First-principles data

GaAg3Ca3 (space group P-1, #2), Hg substitutional on Ga, 1 in every 4 substituted by DFT (PBEsol) → density of states within about 0.4 eV of the Fermi level 0.571 states/eV per atom
Fe5CoPt4 (space group Pmmm) by PET-OMat-S (machine-learned potential) → bulk modulus 188 GPa
TiS (space group P63/mmc) by DFT (PBEsol) → density of states within about 0.4 eV of the Fermi level 0.554 states/eV per atom
HfTiNi2Si2 (space group R3m), (11-20) surface, 4.0 Å film by hybrid DFT (HSE06) → calculated band gap 0.66 eV
ZnAu5Pd2 (space group Pbam, #55), Pt substitutional on Au (site 3 of 3), 1 in every 20 substituted by DFT (r2SCAN) → density of states within about 0.4 eV of the Fermi level 0.290 states/eV per atom
ZnPd5P (space group P4/mmm, #123), S substitutional on P, 1 in every 4 substituted by DFT (PBEsol) → density of states within about 0.4 eV of the Fermi level 0.414 states/eV per atom
Ir4Mo11Ta (space group P1, #1), intermediate defect pair by optPBE-vdW (remark: doubtful: it includes the strain energy of another functional's geometry) → interaction energy of the pair (negative for attraction) -0.001 eV
PtVSe4 (space group C2/m, #12), two-dimensional (2D) nanosheet, number of layers: 1 by rVV10 → formation energy -0.33 eV per atom
ZnCuScMg (110) (space group F-43m, #216), 4.5 Å thick film by v2-sregTM → density of states within about 0.2 eV of the Fermi level 0.656 states/eV per atom
Pd2Pt5Nb (space group I4/mmm, #139), Ta substitutional on Nb, 1 in every 5 substituted by optB86b-vdW (remark: doubtful: it includes the strain energy of another functional's geometry) → substitution energy -0.35 eV
PrY3Cu8P8 (space group I4mm) by PBEsol+SOC → magnetic moment 0.11 μB per atom
Ag4SnSe5 (space group I4/m), (001) surface, 10.9 Å film by DFT (r2SCAN) → surface energy 0.31 J/m²
AgCl (11-20) (space group R3m, #160), 8.4 Å thick film by HSE12 → calculated smallest direct gap 3.431 eV; vs experiment: bulk AgCl (Fm-3m): smallest direct gap = 5.15 eV
Sr4Pd4Au4As4Bi3Sb (space group I4mm, #107) by HSEsol → volume 22.9 Å³ per atom
RhMgSb (110) (space group F-43m, #216), 6.6 Å thick film by hybrid DFT (HSE06) (remark: doubtful: it includes the strain energy of another functional's geometry) → surface energy 1.01 J/m²
A15 PtV3 by r2SCAN+rVV10 → formation energy -0.48 eV per atom
åkermanite-type CoBa2Ge2O7, neutral interstitial H, periodic cell with 24 atoms by DFT (PBEsol) → net spin moment of the cell 5 μB, largest spin moment on one atom 2.394 μB
Pt2La2Ca (100) (space group P4/mbm, #127), 4.0 Å thick film by DFT (PBEsol) → work function 2.31 eV
W8Ta2Ti (001) (space group C2/m, #12), 13.7 Å thick film by r2SCAN+SOC → density of states within about 0.2 eV of the Fermi level 0.670 states/eV per atom
Pd2In3 (space group P-3m1), Mn substituting for Pd, 1 in 12 by DFT (r2SCAN) → net spin moment of the cell 3.873 μB, largest spin moment on one atom 4.019 μB
Mg2Sc3Pd4 (space group P-3m1), (10-10) surface, 7.9 Å film by HISS → calculated band gap 0.00 eV
RhLaSiN (100) (space group P4/nmm, #129), 4.0 Å thick film by hybrid DFT (HSE06) → work function 3.09 eV
Si5GeSn4 (space group Imm2, #44), neutral Sn-on-Si antisite defect (site 5 of 5), 30-atom supercell, referenced to the pure elements by DFT-LDA (remark: doubtful: it includes the strain energy of another functional's geometry) → formation energy -0.27 eV
Tl3NaBr4 (space group Cmmm, #65), neutral missing Tl atom (site 1 of 2), 32-atom supercell, referenced to the pure elements by PET-MAD-S 1.6 (machine-learned potential) → formation energy 1.33 eV